monoclinic CHfSiTi in Pm was studied in r2SCAN-L (remark: doubtful: it includes the strain energy of another functional's geometry), where its ΔHf equals -0.75 eV/atom. Within r2SCAN, CaScAuSe3 in P21/m is found to have a ΔHf of -1.54 eV/atom. rhombohedral Ga4N7Y3 in R3m was studied in r2SCAN, where its ΔHf equals -0.79 eV/atom. Within r2SCAN, MnSnNi6 in P4/mmm is found to have a ΔHf of -0.16 eV/atom. orthorhombic AlNb4 in Fmmm was studied in revTPSS (remark: doubtful: it includes the strain energy of another functional's geometry), where its ΔHf equals -0.10 eV/atom. monoclinic HfNb2TaW4 in C2/m was studied in RPA@r2SCAN, where its ΔHf equals 0.05 eV/atom. Within AM05, orthorhombic Pt3SnY3 in Cmcm (remark: doubtful: it includes the strain energy of another functional's geometry) is found to have a ΔHf of -1.06 eV/atom. Within SevenNet-0 (machine-learned potential), Ni5Co2Sn in I4/mmm is found to have a ΔHf of -0.04 eV/atom. Within r2SCAN+D3(BJ), tetragonal Au3BiSe4 in I-42m is found to have a ΔHf of 0.05 eV/atom. Within LDA, trigonal Ga2In2NSb3 in P3m1 is found to have a ΔHf of 0.18 eV/atom. wurtzite HgSe in P63mc was studied in r2SCAN, where its ΔHf equals -0.25 eV/atom. When HgSe (α, F-43m) is measured, the formation enthalpy is -57 kJ/mol (298.15 K, third-law evaluation, uncertainty 20, torsion-effusion vapour pressure). Within HSE06, LaH3 in P63/mmc is found to have a ΔHf of -0.67 eV/atom. Within SevenNet-0 (machine-learned potential), hexagonal indium(I) selenide in P6_3/mmc is found to have a ΔHf of -0.29 eV/atom. Within r2SCAN, monoclinic Al7Ba2Ir2Sn in P2/m is found to have a ΔHf of -0.50 eV/atom. tetragonal CuMn4Ti5 in P4/mmm was studied in PBEsol, where its ΔHf equals -0.27 eV/atom. Au4Ga in I-42m was studied in r2SCAN, where its ΔHf equals -0.01 eV/atom. tetragonal AgCrRh2 in P4/mmm was studied in RPA@PBEsol (remark: doubtful: it includes the strain energy of another functional's geometry), where its ΔHf equals 0.02 eV/atom. Within optB88-vdW, rhombohedral AuGaSeTe in R3m (remark: doubtful: it includes the strain energy of another functional's geometry) is found to have a ΔHf of -0.09 eV/atom. Within PET-OMat-S (machine-learned potential), rhombohedral Co3Zn in R-3m is found to have a ΔHf of 0.03 eV/atom. Ga6AlAs6Sb in R3m was studied in PET-OMat-S+D3(BJ) (machine-learned potential), where its ΔHf equals -0.26 eV/atom. trigonal As6Ga2Sb3Sc in P3m1 was studied in rev-vdW-DF2, where its ΔHf equals -0.08 eV/atom. Within LDA, orthorhombic PdSi2Zr2 in Immm (remark: doubtful: it includes the strain energy of another functional's geometry) is found to have a ΔHf of -1.00 eV/atom. tetragonal FePdSb in P4/nmm was studied in rVV10, where its ΔHf equals -0.06 eV/atom. Within PBEsol, trigonal AsGa2In4P5 in P3m1 is found to have a ΔHf of -0.22 eV/atom. tetragonal Al3CoNi3Pt in P4mm was studied in PBEsol, where its ΔHf equals -0.52 eV/atom. monoclinic CoGe8NiPd2 in C2 was studied in HSE06 (remark: doubtful: it includes the strain energy of another functional's geometry), where its ΔHf equals -0.13 eV/atom. C7H10Se5 in P1 was studied in GAM (remark: doubtful: it includes the strain energy of another functional's geometry), where its ΔHf equals 0.06 eV/atom. hexagonal Al2C2Mo in P-6m2 was studied in BEEF-vdW, where its ΔHf equals 0.16 eV/atom. Within r2SCAN, Cu4AgGa in Cmmm is found to have a ΔHf of 0.02 eV/atom. Within r2SCAN, tetragonal AgMn2 in I4/mmm (remark: not the ground state) is found to have a ΔHf of 0.12 eV/atom. Within r2SCAN, rhombohedral HfLiNaO6Te in R3 is found to have a ΔHf of -2.32 eV/atom. rhombohedral C4Ge5Si5 in R3m was studied in PBEsol, where its ΔHf equals 0.47 eV/atom.